First-principles data

* MgPb3Se2Te2 [Cmmm, orthorhombic]: MACE-MPA-0 (machine-learned potential) (remark: without LO-TO splitting) highest zone-center phonon 206 cm-1
* Lu4FeCd3 [P4/mmm, tetragonal]: PET-OMat-S (machine-learned potential) (remark: doubtful: it relaxed to a cell whose proportions differ from the given one's by over 8%; without LO-TO splitting) highest zone-center phonon 158 cm-1
* Sr2CaBi2 [Cmc2_1, orthorhombic]: r2SCAN meta-GGA (remark: doubtful: it relaxed to a cell whose proportions differ from the given one's by over 8%; without LO-TO splitting) highest zone-center phonon 208 cm-1
* Nb2V2B3 [C2/m, monoclinic]: HSE06 hybrid DFT (remark: without LO-TO splitting) highest zone-center phonon 711 cm-1
* RuBi2AlO6 [R-3, rhombohedral]: r2SCAN meta-GGA (remark: without LO-TO splitting) highest zone-center phonon 695 cm-1
* Zr3W3Ir2 [Pmm2]: DFT (PBEsol) (remark: without LO-TO splitting) highest zone-center phonon 310 cm-1
* ZrPd2O6 [P-31m]: DFT (PBEsol) (remark: without LO-TO splitting) highest zone-center phonon 718 cm-1
* MgZnSe2 [P-6m2, hexagonal], +1% axial strain in the [0001] direction: DFT (PBEsol) (remark: without LO-TO splitting) highest zone-center phonon 324 cm-1
* LiNbOsSn [F-43m, cubic]: DFT (PBEsol) (remark: without LO-TO splitting) highest zone-center phonon 420 cm-1
* Cd4ZnHgS6 [P1, triclinic]: SevenNet-0+D3(BJ) (machine-learned potential) (remark: without LO-TO splitting) highest zone-center phonon 294 cm-1
* Cs3Ag2I [P4/mmm, tetragonal]: DFT (PBEsol) (remark: without LO-TO splitting) highest zone-center phonon 72 cm-1
* MoFeIr2 [P4/mmm]: HSE06 hybrid DFT (remark: without LO-TO splitting) highest zone-center phonon 242 cm-1
* BeZnSeTe [Pmm2, orthorhombic], -1% (010) biaxial strain: DFT (PBEsol) (remark: without LO-TO splitting) highest zone-center phonon 493 cm-1
* Mo15Sn2Se19 [R-3c, rhombohedral]: r2SCAN meta-GGA (remark: without LO-TO splitting) highest zone-center phonon 312 cm-1
* KHCl2 [R-3m, rhombohedral]: HISS (remark: without LO-TO splitting) highest zone-center phonon 814 cm-1
* C20H12N4S4 [C2/c, monoclinic], under 3 GPa: r2SCAN+D3(BJ) (remark: without LO-TO splitting) highest zone-center phonon 3281 cm-1